{"formula": "a-InGaZnO₄ (cooling rate 270 K/ps)", "case": "O atom (bonded to 2 In and 1 Ga at 1.83 to 2.23 Å), non-defective cell, melt-quench realization 7", "xc": "LAK on r2SCAN geometries", "remark": "such values missed their lab check; a learned potential made the glass", "nuclear quadrupole coupling constant C_Q of ¹⁷O [MHz]": 4.52}